compound, symmetry, case, functional, result
MgIr2Sn2, -, "(10-10) film, about 12 Å thick (on the ordered crystal's own axes)", DFT-PBEsol, a-axis lattice constant 4.461 Å; b 5.408 Å; average nearest-neighbour interatomic distance 2.637 Å; z_max − z_min of the atomic positions 10.29 Å
CuGaMn, P-62m, -, DFT-PBEsol, frequency of the lowest Γ-point optical mode (negative values denote imaginary frequencies) 81.39 cm⁻¹
IrTaSi, "Pnma, orthorhombic", "Bi dopant on an Ir site, 1 in 8", vdW-DF3-opt1, N(E) within ~0.4 eV of E_F 0.449 states/eV per atom
Cr2TaW, Fm-3m, "(110) surface plane, film thickness 8.6 Å", r2SCAN+rVV10, electron work function 4.88 eV